1. Y$_3$Co$_4$ (C2/m, No. 12): r²SCAN average volume per atom 19.6 A^3/atom
2. anti-PbCl2-type cesium selenide: an independent-particle absorption spectrum (r2SCAN, shifted to HSE06's gap) Abbe's number 11.5, IPA birefringence Δn(0) in the static limit 0.031, polarization anisotropy of the absorption onset 0.15 eV, long-wavelength refractive index (IPA) 2.01, IPA optical dielectric constant 4.03, maximum theoretical power conversion efficiency (PCE) of a solar absorber layer 50 nm thick 0.8 %
3. Cs$_2$IrOCl$_5$ (I4mm, No. 107): r²SCAN max. atomic moment 0.75 μ_B, saturation magnetization 0.00 T, ferromagnetic stabilization energy relative to the lowest competing magnetic order -1 meV per magnetic atom
4. wurtzite-derived Mg$_2$SbN$_3$: Boltzmann equation in r2SCAN+rVV10 off-diagonal share of the lattice thermal conductivity at room temperature from r2SCAN Boltzmann transport 0.36 %, r2SCAN Boltzmann-transport lattice thermal conductivity anisotropy (highest/lowest direction) at room temperature 1.27, lattice thermal conductivity along the least conductive direction at room temperature (BTE, r2SCAN) 38.51 W/m-K, average frequency-normalised phonon linewidth at room temperature (Boltzmann transport, r2SCAN) 0.48 %, κ$_l$,avg (300 K, phonon BTE, r2SCAN) 42.25 W/m-K